{"compound": "Zn4O(AsO4)2", "space_group": "P21/c", "system": "N on O's site, site 4e at 0.28 0.18 0.15, in the growth that favours it most", "method": "r2SCAN with HSE06 band edges", "formation energy with Fermi level at valence band top (charge +1) [eV]": 3.01, "formation energy with Fermi level at valence band top (charge 0) [eV]": 4.01, "formation energy with Fermi level at valence band top (charge -1) [eV]": 5.48}
{"compound": "BaSi7N10", "space_group": "Pc", "system": "aluminum-on-silicon substitution, Wyckoff 2a (0.11, 0.38, 0.36), at the chemical potential limit that most favors the defect", "method": "r2SCAN with HSE06 band edges", "remark": "further charges may be stable", "formation energy with Fermi level at valence band top (charge 0) [eV]": 1.73, "formation energy with Fermi level at valence band top (charge -1) [eV]": 2.98}
{"compound": "K2Cd(SeO3)2", "space_group": "R-3m", "system": "interstitial H, in the growth that favours it most", "method": "r2SCAN with HSE06 band edges", "remark": "further charges may be stable", "formation energy with Fermi level at valence band top (charge +1) [eV]": -1.40, "formation energy with Fermi level at valence band top (charge 0) [eV]": 2.04, "formation energy with Fermi level at valence band top (charge -1) [eV]": 5.35}
{"compound": "AlCd2AgS4", "space_group": "I-42m", "system": "fluorine-on-sulfur substitution, at the defect's most favorable μ limit", "method": "r2SCAN with HSE06 band edges", "remark": "further charges may be stable", "formation energy with Fermi level at valence band top (charge +1) [eV]": 0.20, "formation energy with Fermi level at valence band top (charge -1) [eV]": 4.09}